Calculated properties

| Crystal | Space group | Case | Functional | Density of states within about 0.2 eV of the Fermi energy [states/eV per atom] | Mean Fermi velocity ⟨vF⟩ [10⁵ m/s] | σ_uniaxial (tensile > 0) [GPa] |
|---|---|---|---|---|---|---|
| C1 N1 Ti1 V1 | P4/mmm, no. 123 | uniaxially strained by -2% along [001] | DFT (LDA) | 0.500 | 5.184 | -15.06 |